{"formula": "indium gallium antimonide (InGa5Sb6)", "sg": "P-4m2", "xc": "r2SCAN", "remark": "doubtful: the gap is so narrow that the bands may be inverted", "average electron effective mass [m_0]": 0.02}
{"formula": "CoAuIn3", "sg": "P3m1", "case": "at 6 GPa", "xc": "r2SCAN", "phonon contribution to the basal-plane electrical resistivity at 300 K [uOhm cm]": 7.438, "phonon-limited electrical resistivity ρc at 300 K [uOhm cm]": 15.14, "total EPC strength λ": 0.139, "mean free path of electrons at 300 K [nm]": 22.05}
{"formula": "hafnium zirconium titanium sulfide (HfZrTiS6)", "sg": "Cm", "case": "-1.2% uniaxial strain parallel to [010]", "xc": "r²SCAN+D3(BJ)", "maximum first-shell bond length around zirconium [Å]": 2.583, "average transverse strain [%]": 0.224}
{"formula": "NbWRu6Si4", "sg": "I4/mmm", "case": "at 6 GPa", "xc": "r2SCAN", "remark": "without LO-TO splitting", "highest-frequency Γ mode without LO–TO splitting [cm⁻¹]": 439}